DFT results

PBE+D3(BJ) gives neutral V_{C} (next to 2 Ge and 1 Sn) in a sheet of SnGeC₂ (32-atom simulation cell) an electron affinity of 3.85 eV.
DFT (PBE) gives BaHfCCl in R3m an energy of formation of -0.81 eV/atom.